First-principles data

With r²SCAN+SOC, we obtain for intermetallic AuAg3In2 [#156] an electronic DOS in a window of about ±0.4 eV centered on the Fermi energy of 0.307 states/eV per atom.
With HISS, we obtain for a zinc-on-aluminum substitution in intermetallic AuAl [#62] (6.25% Zn) an electronic DOS in a window of about ±0.4 eV centered on the Fermi energy of 0.197 states/eV per atom.
With DFT (r2SCAN), we obtain for Ge substituting for Si in ThSi2-type YSi2 [I41/amd] (1 in 20) an electronic DOS in a window of about ±0.4 eV centered on the Fermi energy of 0.408 states/eV per atom.
With HISS, we obtain for a lead-on-indium substitution in Ti4InN (titanium indium nitride) [#11] (1 in 4) an electronic DOS in a window of about ±0.4 eV centered on the Fermi energy of 0.514 states/eV per atom.